1. LuCuAl4Ge2 (R-3m): WC DOS within ~0.2 eV of EF 0.159 states/eV per atom
2. Al2Cu2PtIrHf2 (P-4m2), constrained to the Ti2IrPtCu2Al2 lattice: SG4 DOS within ~0.2 eV of EF 0.472 states/eV per atom
3. TiFe2Ga (Fm-3m), +0.75% biaxial strain in the (001) plane: r2SCAN (remark: doubtful: the cells may differ in a second way, such as a distortion that only some of them made, so their differences needn't come from the stated change) DOS within ~0.2 eV of EF 0.887 states/eV per atom
4. Co2Fe2Si (R-3m), constrained to the Fe2Co2Al lattice: HSE03 DOS within ~0.2 eV of EF 0.368 states/eV per atom, spin polarization near EF -32.40 %, maximum local spin moment 3.017 μB
5. Ir3CeB (Pm-3m), under biaxial strain of -2.4% in the (001) plane: r2SCAN DOS within ~0.2 eV of EF 1.049 states/eV per atom, spin polarization near EF 73.96 %, maximum local spin moment 0.361 μB
6. La2Al2Pb3Ge (P3m1), +1.6% uniaxial strain along [11-20]: PBEsol DOS within ~0.2 eV of EF 0.549 states/eV per atom, E_strained − E_unstrained 0.762 meV atom⁻¹, uniaxial stress σ (positive in tension) 0.663 GPa
7. Pd5NiSi3 (I-4m2), ε = -1.5% along [100], all other strain components zero: HSEsol DOS within ~0.2 eV of EF 0.334 states/eV per atom, E_strained − E_unstrained 2.876 meV atom⁻¹, uniaxial stress σ (positive in tension) -4.238 GPa
8. Zr2In2Se3S3 (Pm), under biaxial strain of +2% in the (001) plane: r2SCAN DOS within ~0.2 eV of EF 0.609 states/eV per atom, avg. in-plane stress (+ = tension) 1.008 GPa
9. FeCo3Pt2Ni2 (P-4m2), at 4 GPa: HSE06 DOS within ~0.2 eV of EF 0.285 states/eV per atom, spin polarization near EF -30.80 %, maximum local spin moment 3.438 μB
10. SnGd4PTe2 (P2/m): HSE06 DOS within ~0.2 eV of EF 0.255 states/eV per atom, spin polarization near EF 32.00 %, maximum local spin moment 7.053 μB
11. Co5Pd3 (R3m), at 2.5 GPa: PBEsol DOS within ~0.2 eV of EF 1.052 states/eV per atom, spin polarization near EF -67.11 %, maximum local spin moment 1.949 μB
12. Fe5ZrTa4 (P4/mmm), under 6 GPa: r²SCAN+rVV10 DOS within ~0.2 eV of EF 0.594 states/eV per atom, spin polarization near EF 59.52 %, maximum local spin moment 1.465 μB
13. CoNbHfSi2 (C2/m), under biaxial strain of -1.5% in the (010) plane: PBEsol DOS within ~0.2 eV of EF 0.579 states/eV per atom, E_strained − E_unstrained 6.480 meV atom⁻¹, avg. in-plane stress (+ = tension) -4.890 GPa
14. Co3CrS4 (P-43m): v2-sregTM (remark: doubtful: the average over energy may be far from the value at the Fermi level itself, and can even change the other way) DOS within ~0.2 eV of EF 0.885 states/eV per atom
15. CoRuAcO6 (P312), under biaxial strain of -1% in the (10-10) plane: PBEsol DOS within ~0.2 eV of EF 0.503 states/eV per atom, spin polarization near EF 57.76 %, maximum local spin moment 1.226 μB, E_strained − E_unstrained 1.709 meV atom⁻¹, avg. in-plane stress (+ = tension) -1.891 GPa
16. La2Co2Sn (R-3m): rev-vdW-DF2 DOS within ~0.2 eV of EF 1.053 states/eV per atom
17. Ag3NiCo2 (P3m1), under biaxial strain of -1% in the (0001) plane: OFR2 DOS within ~0.2 eV of EF 0.863 states/eV per atom, spin polarization near EF -64.93 %, maximum local spin moment 1.848 μB
18. InNiY (P-62m): LDA DOS within ~0.2 eV of EF 0.807 states/eV per atom
19. Sn2Nb6As (P-62m), constrained to the Hf6Sn2As lattice: r2SCAN DOS within ~0.2 eV of EF 0.846 states/eV per atom
20. MoWV6 (P4/mmm): WC DOS within ~0.2 eV of EF 1.439 states/eV per atom
21. PtMnFe2 (Fm-3m): LDA DOS within ~0.2 eV of EF 1.322 states/eV per atom, Fermi velocity averaged over the Fermi surface 2.230 10⁵ m/s, spin polarization near EF -4.24 %, maximum local spin moment 2.660 μB
22. Nb3RuMo4 (P4/mmm): r2SCAN DOS within ~0.2 eV of EF 0.873 states/eV per atom, Hill-averaged shear modulus GH 74.44 GPa, Young's modulus E in the Hill approximation 202.2 GPa, elastic constant C11 350.8 GPa, elastic constant C12 192.4 GPa, elastic constant C13 170.1 GPa
23. FeHfSr2O6 (Fm-3m): PBEsol DOS within ~0.2 eV of EF 0.364 states/eV per atom, spin polarization near EF -100 %, Hill-averaged shear modulus GH 108.1 GPa, Young's modulus E in the Hill approximation 272.0 GPa, elastic constant C11 369.5 GPa, elastic constant C12 96.51 GPa
24. Al4Ni2CoNb (P4/mmm): HSE06 DOS within ~0.2 eV of EF 0.209 states/eV per atom, spin polarization near EF -6.35 %, maximum local spin moment 1.785 μB